First-principles data

crystal; space group; case; theory; remark; conduction band minimum below the vacuum level [eV]; lab value
GeSiO4 (100); P21, monoclinic; film thickness 4.3 Å; LDA; -; 4.43; -
As3P (10-11); R-3m, rhombohedral; film thickness 5.4 Å; HSEsol; -; 3.91; -
AlBAs2; R3m; (11-20) surface, 7.4 Å film; PBE0@PBE; -; 3.81; -
MgPbO2; P4mm, tetragonal; two-dimensional crystal, 4 layers thick; HSE06@PBE; doubtful; 2.28; -
GaAlAs2 (11-20); P3m1, trigonal; film thickness 8.1 Å; GGA-PBEsol; -; 3.72; -
GeSnSTe; Amm2; sheet, 2 layers; HSE; doubtful; 4.11; -
vanadium(III) oxychloride; Pmmn, orthorhombic; two-dimensional crystal, 2 layers thick; r2SCAN+D3(BJ); -; 5.54; -
GaAl2P2As; Imm2; (010) surface, 5.9 Å film; HSE06@PBE; -; 4.80; -
titanium orthosilicate (001); P2/c, monoclinic; film thickness 8.9 Å; GGA-PBE; -; 4.30; -
rutile titanium dioxide (100); -; film thickness 13.8 Å; GGA-PBE; -; 5.45; TiO2 (rutile, P42/mnm): electron affinity = 4 eV (single crystal, derived from Au barrier height, assuming effective mass 9 m0, Au Schottky barrier)
rutile manganese(II) fluoride (001); -; film thickness 6.6 Å; GGA-PBEsol; not the ground state; 2.98; -
Zn2STe (11-20); P3m1, trigonal; film thickness 6.1 Å; GGA-PBEsol; -; 3.54; -